Simulation summary

[r²SCAN] tetragonal YPd5Si (space group P4/mmm, tetragonal): magnetic moment per atom = 0.0 Bohr magnetons per atom
[r²SCAN] orthorhombic WIr3 (space group Pmmn, orthorhombic): magnetic moment per atom = 0.0 Bohr magnetons per atom
[r²SCAN] tetragonal Mo2GaSi3 (space group P4mm, tetragonal): magnetic moment per atom = 0.0 Bohr magnetons per atom
[r²SCAN+rVV10] orthorhombic Ba2CdTe3 (space group Pnma, orthorhombic): magnetic moment per atom = 0.0 Bohr magnetons per atom